| Compound | Space group | System | Functional | Remark | Maximum zone-center phonon frequency (no LO-TO splitting) [1/cm] |
|---|---|---|---|---|---|
| monoclinic K₂H₂Te | C2/c | - | PET-OMat-S (machine-learned potential) | without LO-TO splitting | 4147 |
| SrPdO3 | P63/mmc | - | SevenNet-0 (machine-learned potential) | without LO-TO splitting | 618 |
| triclinic C₁₄H₁₄B₂N₂O₁₂Pt | P1̄ | external pressure of 1.5 GPa | rVV10 | without LO-TO splitting | 3423 |
| Ag5Sn | R32 | - | PET-OMat-S (machine-learned potential) | without LO-TO splitting | 152 |
| rhombohedral ordered Hg₀.₆Zn₀.₄S₀.₂Te₀.₈ | R3m | - | PET-OMAD-S (machine-learned potential) | without LO-TO splitting | 260 |
| monoclinic Cu₅Co₂Al | C2/m | - | PET-OMat-S (machine-learned potential) | without LO-TO splitting | 318 |
| orthorhombic IrCoLa | Imma | external pressure of 10 GPa | PBEsol | without LO-TO splitting | 256 |
| Fe3PtNi4 | Pmmm | - | EAM (force field) | without LO-TO splitting | 304 |